Calculated properties

HSE06 gives a Pb-on-Mg substitution (Pb_Mg) in rock-salt magnesium monoxide (charge +1, spin 1/2, about Oh symmetry, nucleus: Mg with 6 O at 2.03 to 2.11 Å, 4.27 Å from the atom with the most spin, mean of 6 alike) a CQ(²⁵Mg) of -3.66 MHz, a ηQ of 0.00, a net unpaired spin inside the atomic Voronoi polyhedron of 0.007 electrons, an atomic s spin population ρs (PAW sphere) of 0.002 electrons, an atomic p spin population ρp (PAW sphere) of 0.002 electrons and a d-orbital spin population in the atom's PAW sphere of 0.001 electrons.
HSE06 gives Mg on Zr's site next to N on O's site in monoclinic ZrO2 (P21/c) (charge 0, spin 1/2, on the O site with 3 Zr at a mean 2.09 Å, about C1 symmetry, nucleus: Mg with 6 O at 2.01 to 2.30 Å and 1 N at 2.39 Å, part of the defect, 2.39 Å from the atom with the most spin) a CQ(²⁵Mg) of 5.45 MHz, a ηQ of 0.51, a net unpaired spin inside the atomic Voronoi polyhedron of 0.011 electrons, an atomic s spin population ρs (PAW sphere) of -0.001 electrons and a d-orbital spin population in the atom's PAW sphere of 0.002 electrons.